Computed values

crystal & method & nearest-neighbour C_ads–Ru_surf distance [Å] & length of the longest C-C bond within the adsorbed species [Å] & intramolecular C–H bond length of the adsorbed species [Å] & intramolecular C–O bond length of the adsorbed species [Å] \\
\hline
CCHC(C)O adsorbed on Ru(10-11) & rev-vdW-DF2 & 2.08 & 1.52 & 1.10 & 1.22 \\